YInN2 in P-3m1, at 4 GPa
functional: PBEsol
ΔV/V0: -2.185 %